First-principles data

With DFT (r2SCAN), we obtain for a magnesium–phosphorus defect pair (Mg_In–P_In) in cubic indium(III) phosphide in F-43m (charge -1, atom: P with 3 P at 2.21 to 2.26 Å, part of the defect) a ground-state Bader charge of P of -0.02 e and a Bader charge difference Δq of P (defective minus pristine crystal) of 0.80 e.